{"compound": "amorphous SiO2 with 4.1 OH per nm²", "system": "reaction O-H* + O-La(OH)2* → (O)2La(OH)* + H2O (condensation; following O-H* + LaCp3 → O-La(C5H5)2* + CpH and then O-La(C5H5)2* + H2O → O-La(C5H5)(OH)* + CpH and then O-La(C5H5)(OH)* + H2O → O-La(OH)2* + CpH; the grafted La is bonded to two O and three OH of the surface), 1.45 nm² cell", "method": "r²SCAN+rVV10", "remark": "not checked against measurements; one patch of a glass that a learned potential made; other bonds change too", "forward activation energy E_a (from the initial state) [eV]": 0.03, "reverse barrier from the adsorbed products [eV]": 0.22, "overall activation energy (maximum energy increase from any state to any later state, including desorption) [eV]": 0.94}